First-principles data

[HSE06] V2MnRu2Ir (I4/mmm) (remark: not the ground state; doubtful: the cell and its end members may not have kept one structure): ΔH_mix relative to V2MnRu3 (P4/mmm) and V2MnIr3 (P4/mmm) = -25.40 meV per atom